{"compound": "rhombohedral AlIn₄P₃As₂", "space_group": "No. 160", "system": "(0001)-plane biaxial strain: -0.8%", "method": "DFT (PBE)", "volume [Å³/atom]": 26.1}
{"compound": "tetragonal LuLi₂Cl₅", "space_group": "No. 87", "system": "-1.5% [110] uniaxial strain", "method": "WC", "remark": "doubtful", "electron effective mass [m_e]": 1.11}
{"compound": "monoclinic FeMn₂P₂O₈", "space_group": "No. 14", "method": "PBE+U", "formation energy [eV/atom]": -2.47}
{"compound": "tetragonal Na₄OI₂", "space_group": "No. 139", "method": "HSE06@PBE", "computed band gap [eV]": 3.88}
{"compound": "ZrTi6PtSi8", "space_group": "Pm", "system": "+0.75% uniaxial strain along [001]", "method": "optB88-vdW", "computed band gap [eV]": 0.00}
{"compound": "rhombohedral HfAl₂BaO₆", "space_group": "No. 155", "method": "DFT (r2SCAN)", "hole mass (harmonic mean over directions) [m_e]": 1.064}
{"compound": "trigonal Al₂InBP₄", "space_group": "No. 156", "method": "DFT-LDA", "volume [Å³/atom]": 19.0}
{"compound": "orthorhombic VTa₂Si₆", "space_group": "No. 21", "method": "DFT (PBE)", "lattice constant a [Å]": 4.717, "lattice constant b [Å]": 8.276, "lattice constant c [Å]": 6.531, "density [g/cm³]": 7.573, "mean distance to the nearest neighbour [Å]": 2.537}
{"compound": "trigonal AlGaScN₃", "space_group": "No. 156", "system": "+3.6% shear deformation between [11̄00] and [112̄0]", "method": "DFT (PBE)", "hole mass (harmonic mean over directions) [m_e]": 0.602, "energy relative to the unstrained cell [meV/atom]": 6.372, "shear stress [GPa]": 5.704}
{"compound": "monoclinic NiPtRu₂", "space_group": "No. 12", "method": "DFT (PBE)", "density [g/cm³]": 13.93, "mean distance to the nearest neighbour [Å]": 2.620, "lattice constant a [Å]": 8.909, "lattice constant b [Å]": 2.693, "lattice constant c [Å]": 4.605, "β of the conventional cell [°]": 100.3}
{"compound": "ZnO", "system": "(0001)-plane biaxial strain: -0.75%", "method": "DFT (PBEsol)", "strain normal to the (0001) plane [%]": 0.756}
{"compound": "ScCoGe", "space_group": "Pnma", "method": "DFT (PBE)", "largest spin moment on one atom [μB]": 0.000}
{"compound": "ZrSn3O6", "space_group": "P4/mmm", "system": "on the lattice of TiSn3O6", "method": "DFT (PBE)", "computed smallest direct gap [eV]": 1.752}
{"compound": "tetragonal Sn₄Cd₂HfCa", "space_group": "No. 123", "method": "PET-OMAD-S (machine-learned potential)", "elastic constant C44 [GPa]": 29.46}
{"compound": "hexagonal ReWS₄", "space_group": "No. 187", "method": "rev-vdW-DF2", "density [g/cm³]": 7.737, "mean distance to the nearest neighbour [Å]": 2.410, "lattice constant a [Å]": 3.179, "lattice constant c [Å]": 12.22, "mean distance from the S site to its 3 nearest neighbours [Å]": 2.410}
{"compound": "rhombohedral SnZnSeTe", "space_group": "No. 160", "method": "DFT (PBEsol)", "volume [Å³/atom]": 24.3}
{"compound": "hexagonal Hf₃P₂S₃", "space_group": "No. 189", "system": "+1.2% [112̄0] uniaxial strain", "method": "r2SCAN+rVV10", "density of states within about 0.2 eV of the Fermi level [states/eV per atom]": 0.124}
{"compound": "low quartz (SiO₂)", "method": "non-SCC DFTB (tight binding)", "lowest optical phonon at the zone centre (negative if imaginary) [cm⁻¹]": 110.4}
{"compound": "orthorhombic Si₂SnGeO₈", "space_group": "No. 35", "method": "PET-MAD-S 1.6 (machine-learned potential)", "volume [Å³/atom]": 9.2}
{"compound": "orthorhombic TiZrHf₂O₈", "space_group": "No. 25", "method": "PET-OMAD-S+D3(BJ) (machine-learned potential)", "volume [Å³/atom]": 10.5}
{"compound": "monoclinic NbLuP₂I₂", "space_group": "No. 6", "system": "(100)-plane biaxial strain: +1.5%", "method": "PBE+D3(BJ)", "remark": "doubtful", "electron effective mass [m_e]": 1.18}
{"compound": "cubic Fe₄Cr₃SrO₁₂", "space_group": "No. 204", "method": "PBE+U", "lattice constant a [Å]": 7.545}
{"compound": "CrTiCN", "space_group": "Cm", "method": "DFT (PBE)", "shortest distance from C to its first shell of neighbours [Å]": 2.049, "longest distance from C to its first shell of neighbours [Å]": 2.130}
{"compound": "trigonal ZrWC₂", "space_group": "No. 156", "method": "MACE-MPA-0 (machine-learned potential)", "volume [Å³/atom]": 14.0}